Q: What does DFT-PBEsol give for a film, in (100) orientation, of InRh2Sn (film thickness ~9 Å, {110}-oriented with respect to the parent cubic axes)?
A: The DOS within ~0.2 eV of EF is 0.566 states/eV per atom.

Task: estimate the DFT-HSE06 result for a film, in (001) orientation, of Rh3Ti2 (thickness ≈ 8 Å, Ir substituted for the outermost Rh).
Answer: DOS within ~0.2 eV of EF 0.862 states/eV per atom

Q: What does DFT (LDA) give for a film, in (100) orientation, of InScSr (~7 Å thick, indexed on the ordered crystal's axes)?
A: The DOS within ~0.2 eV of EF is 1.153 states/eV per atom.

Q: What does DFT-HSE06 give for a trigonal AsAuLa(11-20) slab [P3m1] (film thickness 8.8 Å)?
A: The DOS within ~0.2 eV of EF is 0.229 states/eV per atom.